DFT results

compound	symmetry	case	functional	remark	result
HfZrO4	Pmmn	2 + 2 superlattice	PBE0	-	calculated bandgap energy 6.65 eV
InHgBi2P2	Pm	-	r²SCAN+SOC	-	calculated bandgap energy 0.00 eV
Cu2PS4	I-42m	-	SevenNet-l3i5 (machine-learned potential)	-	formation energy -0.26 eV/atom
Mg3ZnCd2Cl6	C2/m	-	LAK	doubtful: it includes the strain energy of another functional's geometry	energy of mixing ΔE_mix (reference states: MgCdCl2 and MgZnCl2, both in space group R-3m) -0.349 meV atom⁻¹
CdZn4S4Se	R3m	-	SCAN	doubtful: it includes the strain energy of another functional's geometry	formation energy -0.85 eV/atom
Au4InSn3	Pmm2	-	PET-MAD-S 1.6 (machine-learned potential)	-	lowest q = 0 optical phonon frequency ν_opt (minus sign if imaginary) 37.92 cm^-1
Si3C2	Cm	-	MEAM (force field)	doubtful: it relaxed to a cell whose proportions differ from the given one's by over 8%	lowest q = 0 optical phonon frequency ν_opt (minus sign if imaginary) -224.1 cm^-1
Ba3GaO	Pm-3m	-	MACE-MPA-0 (machine-learned potential)	-	formation energy -1.17 eV/atom
Sc6InAgZn4	I4/mmm	-	DFT-PBEsol	-	DOS near E_F (about ±0.4 eV) 0.855 states/eV per atom; Voigt–Reuss–Hill shear modulus 40.34 GPa; polycrystalline Young's modulus (Hill) 104.2 GPa; elastic stiffness coefficient c11 155.5 GPa; elastic stiffness coefficient c12 21.70 GPa; elastic stiffness coefficient c13 71.15 GPa
KSc2FeO6	R-3	-	DFT-PBEsol	-	elastic stiffness coefficient c33 210.1 GPa; elastic stiffness coefficient c44 42.18 GPa; maximum local spin moment 2.139 μB; Poisson's ratio (Voigt–Reuss–Hill average) 0.285; polycrystalline longitudinal elastic wave velocity v_l 6.909 km/s; transverse elastic wave velocity in the polycrystal 3.788 km/s
Cu4MnSe4	I-42m	P = 16 GPa	DFT-PBEsol	-	DOS near E_F (about ±0.2 eV) 0.290 states/eV per atom; spin polarization ratio near the Fermi energy 94.93 %; maximum local spin moment 2.948 μB
Ti6ZrMoC4	R3m	-	SevenNet-l3i5 (machine-learned potential)	-	Voigt–Reuss–Hill shear modulus 59.06 GPa; polycrystalline Young's modulus (Hill) 153.9 GPa; elastic stiffness coefficient c11 208.1 GPa; elastic stiffness coefficient c12 97.10 GPa; elastic stiffness coefficient c13 82.13 GPa; elastic stiffness coefficient c33 231.7 GPa
CaMgLaAg	F-43m	-	DFT-PBEsol	-	calculated bandgap energy 0.00 eV
B2Al4N5P	P3m1	-	DFT-r2SCAN	-	theoretical density 3.052 g/cm3; average nearest-neighbor distance ⟨d_NN⟩ 1.769 Å; a-axis lattice constant 2.879 Å; unit-cell edge length c 17.47 Å; first-shell ⟨d⟩ at the B site 1.709 Å
Ba3Mg2Cu2As4	P-3m1	-	PET-OMat-S (machine-learned potential)	-	lowest q = 0 optical phonon frequency ν_opt (minus sign if imaginary) 44.72 cm^-1; average κ_L at 300 K 2.261 W/(m K); basal-plane (⊥ c) lattice thermal conductivity at T = 300 K 2.312 W/(m K); lattice thermal conductivity in the c direction at 300 K 2.158 W/(m K); average lattice thermal conductivity of the isotopically pure crystal at 300 K 2.281 W/(m K)
Cs4BeSb2	R-3m	-	DFT-HSE06	-	calculated direct band gap 1.781 eV; m_h* (harmonic average over directions) 1.301 m₀; Voigt–Reuss–Hill shear modulus 4.57 GPa; polycrystalline Young's modulus (Hill) 12.05 GPa; elastic stiffness coefficient c11 18.08 GPa; elastic stiffness coefficient c12 8.45 GPa